1. SiMe3(NMe2) adsorbed on bare Pt(111), coverage 0.94 per nm², intact: r2SCAN+rVV10 deformation energy of the surface 0.18 eV, deformation energy of the adsorbate 0.37 eV, interaction energy of the deformed adsorbate and surface -2.09 eV, nonlocal dispersion term of the adsorption energy -0.77 eV
2. aqueous cleavage of the Si-C bond of Si(OH)3-CH2Cl (a cluster model of a low-k film, as made or after a plasma) by HF, associative pathway, 3 additional explicit waters, etchant concentration 1 mol/L: LC-ωPBE-D3(BJ)/SMD//B3LYP-D4 (remark: this method missed its lab check; the change with temperature is unreliable) log10 of the Eyring rate per bond in s⁻¹ (80 °C, 1 mol/L of etchant) -12.6
3. AlMe2(OiPr) adsorbed on bare MgO(100), coverage 0.71 per nm², intact: r2SCAN+rVV10 shortest bond from adsorbate O to surface Mg 2.04 Å, shortest bond from adsorbate Al to surface O 1.83 Å, largest change in Al-O bond length on adsorption 0.075 Å, largest change in Al-C bond length on adsorption 0.041 Å
4. non-crystalline In-Ga oxide of metal composition In:Ga = 1:2, metal with a share of the trapped electrons at an O vacancy holding one H (charge -1; with two electrons trapped on metals): HSE06 ΔSCF on r2SCAN geometries (remark: not checked against measurements; a learned potential made the glass; some sites may ionize in a larger cell; most sites are probably less stable than at charge +1) scatter (1σ) of the core-level In 3d binding-energy shift (over 8 sites where that is In) 0.43 eV
5. HfO2 (Pca21), Fe migration by the interstitial mechanism, path: the lowest for long-range travel along one line, charge 0: HSE06 (remark: not checked against measurements) migration barrier 1.58 eV, migration volume (positive if pressure raises the barrier) 2.4 Å³
6. cubic purple plague (No. 225), migration of the Cl interstitial, highest-energy transition state of 3D migration, Cl with 3 Al and 2 Au neighbors, host Al off-site: r²SCAN shortest Cl-Al distance 2.26 Å, shortest Cl-Au distance 2.56 Å, distance of Cl from the nearest ideal Al site (a vacated one) 1.47 Å
7. amorphous mixed oxide of indium, gallium and zinc in the atomic proportions 4:2:3, O atom (neighbours Zn at 2.01 Å (which has 4 O), In at 2.12 Å (5 O), In at 2.21 Å (6 O), In at 2.33 Å (6 O)), undefected host, quenched structure no. 1, broadening width 1 eV, energies corrected to reproduce the experimental peak in ZnO: r2SCAN with a full core hole (remark: not checked against measurements; a learned potential made the glass) peak cross-section of the O K-edge absorption (1st of 2 peaks) 1.15 Mb, peak cross-section of the O K-edge absorption (2nd of 2 peaks) 0.88 Mb
8. amorphous mixed oxide of indium, gallium and zinc in the atomic proportions 4:1:1, O atom (bonded to 4 In; 2.74 Å from the defect) at an O vacancy holding one H (charge -1; as H on metal; the missing O was bonded to 3 In and 1 Ga; nearest metals In at 1.6 Å, In at 1.7 Å, In at 2.5 Å, In at 3.3 Å and In at 3.4 Å): r²SCAN (remark: such values missed their lab check; a learned potential made the glass; it may ionize in a larger cell; metals trap two of the electrons, and in HSE06 such forms are almost never as stable as charge +1) quadrupole coupling C_Q of ¹⁷O -2.94 MHz, field-gradient asymmetry η 0.68
9. clean (110) facet of W, reaction MoCl5 → MoCl4* + Cl* at a full inhibitor layer of N,N-dimethylaniline (bound by PhNMe2 → C8H10N* + ½ H2; 2.0 per nm²), less one molecule per cell,, in-plane cell area 1.48 nm²: r2SCAN+rVV10 reacting Mo-Cl distance at the transition state 3.18 Å, reacting Mo-W distance at the transition state 3.11 Å, reacting Cl-W distance at the transition state 3.31 Å
10. layer of adsorbed CO on silicon-terminated TiSi2 (111) with the C54 structure (Strukturbericht), slab cell with a surface area of 1.36 nm²: RPBE//rev-vdW-DF2 (remark: not checked against measurements; the surface itself rearranges) mean adsorption energy per adsorbate (negative if bound) (8.8 per nm²) -0.30 eV, mean adsorption energy per adsorbate (negative if bound) (11.0 per nm²) -0.20 eV, mean adsorption energy per adsorbate (negative if bound) (13.2 per nm²) -0.05 eV
11. pristine am-InGaZnO4 surface, surface In atom (bonded to 3 O, and to O of the adsorbate; 4.2 Å below the adsorbate-free surface's top heavy atom) beside adsorbed atomic O, adsorbed at an areal density of 0.86/nm²: r2SCAN+rVV10 (remark: one small patch, and a learned potential made the glass; a bond of the surface opens) shortest bond length In-O 2.01 Å, longest bond length In-O 2.09 Å, bond length In-O (to the adsorbate) 2.05 Å
12. gaseous SeO2, name: selenium dioxide: CCSD(T)//ωB97X-D3(BJ) (remark: not checked against measurements) adiabatic ionization energy 11.73 eV, vertical electron affinity 1.49 eV, anion vertical detachment energy 1.86 eV
13. otherwise H-covered AlN(0001), reaction NH2* + H* → NH3(g) (recombinative desorption) at two neighbouring top atoms (Al-NH2 and Al-H), H on three top atoms in four, 1.00 nm² cell: r2SCAN+rVV10 (remark: the surface rearranged as it relaxed) zero-point correction to the activation barrier -0.10 eV, zero-point correction to the reaction energy (to the separated products) -0.04 eV
14. bilayer MoSe2 (0° twist, sliding from AbA BcB to AbA CaC), anion sites in capitals, lowest plane first, at a biaxial strain of -2%: LDA (remark: not checked against measurements) lattice constant (fixed at the lone layer's with this strain) 3.179 Å, change in the electrostatic potential step (vacuum above minus below) 117.9 mV, switchable 2D polarization (half the magnitude of the change in the vertical dipole per area) 0.522 pC/m, sliding barrier 18.10 meV per unit cell, sliding barrier per area 2.067 meV/Å², peak interlayer shear stress 576 MPa
15. sapphire (alumina), C–N defect pair (C(Al)–N(O)), charge -1, spin 1/2, about C1 symmetry, nucleus: Al with 6 O at 1.75 to 2.13 Å, 3.12 Å from the atom with the most spin: HSE06 (remark: this charge is never the stable one; the sign means little, as η is near 1) quadrupole coupling eQVzz/h of ²⁷Al -8.07 MHz, field-gradient asymmetry η 0.95
16. amorphous mixed oxide of indium, gallium and zinc in the atomic proportions 2:1:1, Ga atom (bonded to 4 O at 1.87 to 1.93 Å), defect-free quenched configuration #3: r²SCAN (remark: such values missed their lab check; a learned potential made the glass) quadrupole coupling C_Q of ⁷¹Ga 26.5 MHz, field-gradient asymmetry η 0.66
17. van der Waals heterostructure of monolayer HfSe2 on polar monolayer In2S3 (α-In2Se3 structure), 1×1 overlayer on a 1×1 polar layer strained to match it, going from the state polarized away from HfSe2 to the state polarized toward it: optB86b-vdW (remark: not checked against measurements; rough, as the gap is nearly or fully closed) change in energy 0.75 meV/Å², change in the valence band offset (HfSe2's edge minus the polar layer's) -1.429 eV, change in the conduction band offset (HfSe2's edge minus the polar layer's) -1.310 eV, change in the mean electrostatic potential at HfSe2's atoms relative to the polar layer's 1.385 V
18. amorphous In-Ga-Zn oxide (In:Ga:Zn = 1:1:4), O atom (bonded to 1 Ga and 2 Zn; to 1 In, 1 Ga and 2 Zn without the defect; 2.67 Å from the defect) at an O vacancy holding one H (charge +1; as H on metal; the missing O was bonded to 1 In, 1 Ga and 1 Zn; nearest metals In at 1.8 Å, Zn at 2.5 Å, Ga at 2.6 Å, In at 3.2 Å and Zn at 3.4 Å): HSE06 on r2SCAN geometries (remark: such values missed their lab check; a learned potential made the glass) quadrupole coupling C_Q of ¹⁷O 5.24 MHz
19. tetragonal zirconia, Ru dopant on a Zr site (Ru(Zr)): HSE06 emission width at 300 K (hole capture at charge -1) 0.64 eV
20. gas-phase reaction Al(dmap)Cl2 → Al(CH3N(CH2)CH3)Cl2 + CH3CHO, dmap: 1-dimethylamino-2-propoxide: r2SCAN-D4//PBE0-D3(BJ) (remark: the same calculation in ωB97M-V missed its lab check on main-group barriers; the saddle lies below the separated products) activation enthalpy at 298 K (one step) 244.0 kJ/mol
21. gas-phase reaction YPhCl2 → YCl2 + Ph: a collision-limit estimate on CCSD(T)//PBE0-D3(BJ) (remark: not checked against measurements) log10 of an upper bound on the high-pressure rate constant in s⁻¹ (200 °C) -18.9, log10 of an upper bound on the high-pressure rate constant in s⁻¹ (300 °C) -12.4, log10 of an upper bound on the high-pressure rate constant in s⁻¹ (400 °C) -7.7
22. MeSO3H adsorbed on Si(100)-(2×1), with one H on each dimer atom, coverage 0.85 × 10¹⁴ cm⁻², molecular state: rev-vdW-DF2//r2SCAN+rVV10 (remark: not checked against measurements) adsorption energy (negative if bound) -0.39 eV
23. c-boron arsenide, C dopant on a B site (C(B)), 1 × 10²⁰ cm⁻³ neutral defects, each with 1 unpaired spin: r2SCAN + T-matrix and Boltzmann transport (remark: this method missed its lab check; leaves out scattering by the defect's spin or reorientation; rough, as its electronic state depends on the k-points; sensitive to a small gap between the defect's levels) mean phonon-defect scattering rate from the force-constant change alone (1.5 THz) 0.17 ns⁻¹, mean phonon-defect scattering rate from the force-constant change alone (2 THz) 0.58 ns⁻¹, mean phonon-defect scattering rate from the force-constant change alone (3 THz) 3.9 ns⁻¹, mean phonon-defect scattering rate from the force-constant change alone (4 THz) 21 ns⁻¹, mean phonon-defect scattering rate from the force-constant change alone (6 THz) 32 ns⁻¹, mean phonon-defect scattering rate from the force-constant change alone (8 THz) 35 ns⁻¹
24. β-Si3N4(0001) with 6.0 surface NH2 and 6.0 surface NH species per square nanometre, reaction N-H* + ZnEt2 → N-ZnEt* + C2H6 (first ligand exchange), in-plane supercell area 1.50 nm²: r2SCAN+rVV10 (remark: not checked against measurements) adsorption energy before reaction (negative if bound) -0.75 eV, reaction energy (from the separated reactants to the separated products) -1.00 eV, reaction energy (from the separated reactants to the separated products, at the best site found) -1.33 eV, reaction energy (from the separated reactants to the adsorbed products, before desorption) -1.25 eV, desorption energy of the gaseous product 0.26 eV
25. SiCl2N(CH3)2* → N(CH3)2* + SiCl2* on Si-terminated Mo3Si(110): rev-vdW-DF2 (remark: not checked against measurements) reaction energy (each species adsorbed separately) 0.38 eV
26. HO2⁻-mediated Si–H bond oxidation of the SiGe model cluster SiH(GeH3)F–H in aqueous solution, stepwise oxidation mechanism, 3 additional explicit waters, etchant concentration 1 mol/L: DLPNO-CCSD(T)/CBS//B3LYP-D4 plus ωB97M-V/SMD solvation (remark: this method missed its lab check) Gibbs energy barrier at 25 °C (largest rise from the reactants or any minimum reached first) 53.5 kJ/mol, log10 of the Eyring rate per bond in s⁻¹ (25 °C, 1 mol/L of etchant) 3.4
27. amorphous SiO2 with 4.1 OH per nm², reaction O-[C3H9Si]* + AlMe3 → O-AlMe2* + [C3H9Si]Me (AlMe3 = trimethylaluminium) at a full inhibitor layer of (dimethylamino)trimethylsilane (bound by SiMe3(NMe2) + H* → SiC3H9* + C2H7N; 2.8 per nm²), less one molecule per cell,, 1.45 nm² cell: HSE06-D3(BJ)//r2SCAN+rVV10 (remark: not checked against measurements; one patch of a glass that a learned potential made; the slab has a lower form) transition-state energy (relative to the separated reactants) 1.27 eV, activation barrier (from the adsorbed state) 2.21 eV, reaction energy (from the separated reactants to the adsorbed products) -1.28 eV, reaction energy (from the separated reactants to the separated products) -0.83 eV
28. gaseous Si(NMe2)3(SMe): PBE0-D3(BJ) dipole moment 1.70 D, HOMO energy -5.97 eV, computed HOMO-LUMO gap 5.69 eV, zero-point energy 759.1 kJ/mol, standard entropy at 298 K 566 J/(mol K), harmonic wavenumber of the strongest infrared band 1025 cm-1
29. the gas-phase dissociation Mo(NtBu)H → Mo(NtBu) + H: B2GP-PLYP-D3(BJ)//ωB97X-D3(BJ) (remark: not checked against measurements; a ground state's spin is unsure; spin-contaminated) bond dissociation energy at 0 K 2.91 eV
30. Sn-doped non-polar orthorhombic Hf0.5Zr0.5O2 (Pbcn), Sn on 6.25% of cation sites, 1.56% of O sites vacant and uncompensated, fully relaxed Hf15Zr15Sn2O63 supercell, one special quasi-random structure: r2SCAN+rVV10 volume per cation site 36.42 Å³
31. non-crystalline Ga-Zn oxide of metal composition Ga:Zn = 1:1, Ga atom (bonded to 4 O; 3.90 Å from the defect) at an O vacancy (charge +2; the missing O was bonded to 2 Ga and 1 Zn; nearest metals Zn at 2.7 Å, Ga at 2.7 Å, Ga at 3.1 Å, Zn at 3.7 Å and Ga at 3.8 Å): r²SCAN (remark: such values missed their lab check; a learned potential made the glass) quadrupole coupling C_Q of ⁷¹Ga 9.8 MHz, field-gradient asymmetry η 0.74
32. amorphous In-Ga-Zn oxide (In:Ga:Zn = 1:1:2), Zn atom (bonded to 4 O; 2.91 Å from the defect) at an O vacancy (charge 0; the missing O was bonded to 1 In, 1 Ga and 2 Zn; nearest metals Zn at 1.8 Å, Ga at 2.1 Å, In at 2.5 Å, Zn at 2.6 Å and Zn at 2.9 Å): LAK on r2SCAN geometries (remark: such values missed their lab check; a learned potential made the glass) quadrupole coupling C_Q of ⁶⁷Zn 24.4 MHz